First-principles data

At the DFT-r2SCAN level, Sn3PtS7Te (R3m) shows an average volume per atom of 24.4 A^3/atom.

According to DFT-PBEsol, Mn4Co5Cu3Al4 (P-43m, no. 215) has an average volume per atom of 11.7 A^3/atom.

According to r²SCAN+D3(BJ), Sc4Te3S9 (Cm, no. 8) has an average volume per atom of 20.3 A^3/atom.

According to DFT-r2SCAN, MgZrSn (P4/nmm, no. 129) has an average volume per atom of 22.2 A^3/atom.

At the DFT-PBEsol level, Pb4Cd3Te2SSe4 (Cm, no. 8) shows an average volume per atom of 27.0 A^3/atom.

According to DFT-r2SCAN, Sr3RuC4 (C2/m) has an average volume per atom of 18.6 A^3/atom.

At the MACE-MPA-0 (machine-learned potential) level, Ni3GeSe4 (I-42m) shows an average volume per atom of 19.8 A^3/atom.

At the DFT-r2SCAN level, In6P4SbAs (C222, no. 21) shows an average volume per atom of 27.6 A^3/atom.